Simulation summary

Within rev-vdW-DF2, the reaction N2H4* + O* → NH2NH* + OH* on Ru(0001) precovered with 9.8 O per nm² (1.02 nm² cell) (remark: not checked against measurements) is found to have a reaction energy with each species adsorbed separately of -0.18 eV.
the RhCl(PF₃)₂ + Zn → Rh(PF₃)₂ + ZnCl reaction with all species adsorbed on Rh(111) was studied in rev-vdW-DF2 (remark: this method puts whole depositions too far uphill), where its reaction energy with each species adsorbed separately equals 0.18 eV.
the reaction Mo((CH3)3CNH)(NH2)* → Mo((CH3)3CN)(NH2)* + H* on Mo/N-terminated β-Mo2N(001) was studied in optB88-vdW//rev-vdW-DF2 (remark: this method puts whole depositions too far uphill; the program warned about an electronic state), where its reaction energy with each species adsorbed separately equals -0.40 eV.
The reaction GaCl3 → GaCl2* + Cl* at a full inhibitor layer of (dimethylamino)trimethylsilane (bound by SiMe3(NMe2) → SiC5H14N* + ½ H2; 2.0 per nm²) on bare Mo(110) (1.54 nm² cell) was studied in r2SCAN+rVV10 (remark: not checked against measurements; other bonds change too; the inhibitors move aside, over an unknown barrier), where its final-state energy with products adsorbed, relative to reactants at infinite separation equals -4.48 eV.
I atom transfer from adsorbed SiI₂OH to the Si-terminated (112) surface of tetragonal MoSi₂, leaving SiIOH* was studied in r2SCAN+rVV10//rev-vdW-DF2 (remark: not checked against measurements), where its reaction energy with each species adsorbed separately equals -0.34 eV.
NHCHCHN(a) → NCHCHN(a) + H(a) on NiAl(110)-Al/Ni was studied in RPBE//rev-vdW-DF2 (remark: not checked against measurements), where its reaction energy with each species adsorbed separately equals 0.09 eV.
Within r2SCAN+rVV10//rev-vdW-DF2, the surface reaction CH₃CH₂CH₂_ads → CH₃CHCH₂_ads + H_ads on single-crystal Cu(111) (remark: not checked against measurements) is found to have a reaction energy with each species adsorbed separately of -0.05 eV.
Within rev-vdW-DF2//r2SCAN+rVV10, the reaction [C4H12NSi]* + Zr(NMe2)4 → NMe2* + [C4H12NSi]Zr(NMe2)3* (Zr(NMe2)4 = tetrakis(dimethylamido)zirconium) at a full inhibitor layer of bis(dimethylamino)dimethylsilane (bound by SiMe2(NMe2)2 → SiC4H12N* + C2H6N*; 1.1 per nm²) on TiN (100), bare (lateral cell area: 1.78 nm²) (remark: not checked against measurements; other bonds change too) is found to have a final-state energy with products adsorbed, relative to reactants at infinite separation of 0.94 eV.
Within r2SCAN+rVV10//rev-vdW-DF2, *Al(CH₃)Cl → *Al(CH₃) + *Cl on RuAl(100) (Al-terminated) (remark: this method puts whole depositions too far uphill) is found to have a reaction energy with each species adsorbed separately of 0.69 eV.
Within r2SCAN+rVV10//rev-vdW-DF2, *MoBr₃ → *MoBr₂ + *Br on Mo₃Si(110) (Si-terminated) (remark: this method puts whole depositions too far uphill) is found to have a reaction energy with each species adsorbed separately of 0.03 eV.
the reaction cyclo[CCHCHCHCH]* → CHCHCHCHC* on W(110) was studied in RPBE//rev-vdW-DF2 (remark: not checked against measurements), where its reaction energy with each species adsorbed separately equals -1.02 eV.
Within optB88-vdW//rev-vdW-DF2, the reaction CH3CHCHC* → CH2CHCHC* + H* on Al/Sc-terminated Al3Sc(111) (remark: not checked against measurements) is found to have a reaction energy with each species adsorbed separately of -0.13 eV.
The reaction O-H* + O-TaCl4* → (O)2TaCl3* + HCl (later ligand exchange; following O-H* + TaCl5 → O-TaCl4* + HCl; the grafted Ta is bonded to one O and one OH of the surface) on amorphous SiO₂ with an areal OH density of 4.1 groups/nm² (1.45 nm² slab cell) was studied in r2SCAN+rVV10 (remark: not checked against measurements; one patch of a glass that a learned potential made), where its ΔE_rxn (separated products) equals 0.90 eV, its reaction energy to the separated products at the best site found equals 0.72 eV, its reaction energy ΔE before by-product desorption, products adsorbed equals 0.43 eV and its product desorption energy equals 0.48 eV.
The reaction Mo(MeCp)(CO)2(NO) → Mo(MeCp)(CO)(NO)* + CO (Mo(MeCp)(CO)2(NO) = dicarbonyl(methylcyclopentadienyl)(nitrosyl)molybdenum) at a full inhibitor layer of acetylacetone (enol) (bound by Hacac + OH* → C5H7O2* + H2O; 3.6 per nm²) on a-Al₂O₃ slab with 7.2 surface OH per nm² (lateral cell area: 1.11 nm²) was studied in HSE06-D3(BJ)//r2SCAN+rVV10 (remark: not checked against measurements; a surface atom is drawn up, over an unknown barrier; one patch of a glass that a learned potential made; the slab has a lower form), where its final-state energy with products adsorbed, relative to reactants at infinite separation equals 1.29 eV and its ΔE_rxn (separated reactants → separated products) equals 1.45 eV.
Within r2SCAN+rVV10//rev-vdW-DF2, the elementary step Si₂H₆(ads) + F(ads) → SiH₃SiH₂(ads) + HF(ads) on CsCl-type RuSi(110) with Ru/Si termination (remark: not checked against measurements; an adsorbate has partly split; a bond is so stretched that an adsorbate may be little more than its pieces) is found to have a reaction energy with each species adsorbed separately of 1.10 eV.
OH* → H* + O* on the Si-terminated PtSi(011) surface (b < a < c setting) was studied in optB88-vdW//rev-vdW-DF2 (remark: not checked against measurements; the surface itself rearranges), where its reaction energy with each species adsorbed separately equals 0.32 eV.
The reaction O-H* + TiCl4 → O-TiCl3* + HCl on a-HfO₂ slab with 6.7 surface OH per nm² (lateral cell area: 1.19 nm²) was studied in r2SCAN+rVV10 (remark: not checked against measurements; one patch of a glass that a learned potential made), where its final-state energy with products adsorbed, relative to reactants at infinite separation equals -1.71 eV, its ΔE_rxn (separated reactants → separated products) equals -1.43 eV and its by-product desorption energy equals 0.29 eV.
The reaction GeH3* + H* → GeH2* + H2(g) (elimination from an adsorbed fragment; the group's H leaves with the other site's H) at neighbouring atoms of two dimers in one row (Ge-GeH3 and Ge-H) on otherwise H-covered Ge(001)-2×1 (2.56 nm² cell) was studied in HSE06-D3(BJ)//r2SCAN+rVV10 (remark: not checked against measurements), where its ΔE_rxn (separated products) equals 0.96 eV and its reaction energy ΔE before by-product desorption, products adsorbed equals 2.21 eV.
the Ir(C₂H₅)(CO)₃ + H → Ir(CO)₃ + C₂H₆ reaction with all species adsorbed on Ir(111) was studied in rev-vdW-DF2 (remark: this method puts whole depositions too far uphill; a ligand is bound by another atom than usual), where its reaction energy with each species adsorbed separately equals 0.17 eV.
Within r2SCAN+rVV10//rev-vdW-DF2, the reaction Ta(N(CH3)2)2(NH3)* → Ta(N(CH3)2)2(NH2)* + H* on N-terminated ε-TaN(10-11) (remark: this method puts whole depositions too far uphill) is found to have a reaction energy with each species adsorbed separately of -1.23 eV.
Within RPBE//rev-vdW-DF2, the reaction CH3CHCH* → CH3CCH* + H* on Co/Si-terminated CoSi(100) (remark: not checked against measurements) is found to have a reaction energy with each species adsorbed separately of 0.87 eV.
The reaction Si-O + NH3 → Si-NH2 + H-O of one molecule with one Si-O bond in a-Al₂SiO₅ (at one 1.61 Å bond between the attacked Si (bonded to 4 O) and the leaving O (bonded to 1 Si and 1 Al, bond angle 122°), selected for its low transition state) was studied in PBE0-D3(BJ) on r2SCAN+rVV10 geometries (remark: the same calculation in r2SCAN+rVV10 missed its lab check on reaction energies; a learned potential made the glass; other bonds change too; the search is unsure in glasses with a metal; the attacked bond doesn't fully break), where its Δ_rE relative to the infinitely separated molecule and glass, negative if exoergic equals 0.34 eV.
Within optB88-vdW//r2SCAN+rVV10, the reaction N-H* + butanal → N-(butanal·H)* on amorphous Si3N4 with 4.3 NH2 and 4.3 NH per nm² (1.16 nm² cell) (remark: not checked against measurements; includes a surface proton's move; its edge-sharing tetrahedra may be unusually reactive; one patch of a glass that a learned potential made; the slab has a lower form) is found to have an energy of the adsorbed products relative to the separated reactants, with surface annealing of -0.24 eV.
Within optB88-vdW//r2SCAN+rVV10, the reaction Si-H* + Ru(dmbd)(CO)3 → Si-Ru(CO)3(dmbd·H)* (Ru(dmbd)(CO)3 = tricarbonyl(2,3-dimethylbutadiene)ruthenium) on H-passivated Si(100)-2×1 with each dimer atom bonded to one H (lateral cell area: 1.18 nm²) (remark: not checked against measurements) is found to have a final-state energy with products adsorbed, relative to reactants at infinite separation of -0.41 eV.